Co1 Ni2 Ru1 Si8 [P4/mmm] / RPBE (remark: doubtful: it includes the strain energy of another functional's geometry) / ΔE<sub>mix</sub> vs. Pm-3m Ni<sub>3</sub>RuSi<sub>8</sub> and Pm-3m Co<sub>3</sub>RuSi<sub>8</sub> -8.985 meV/atom